Simulation summary

formula	symmetry	system	method	theoretical smallest direct gap [eV]	experimental value
PbCdSTe	R3m	+1.5% biaxial strain in the (0001) plane	optB86b-vdW	0.552	-
Ca2SnO4	Fddd	-	DFT-r2SCAN	2.965	Ca2SnO4 (Pbam): band gap = 5.05 eV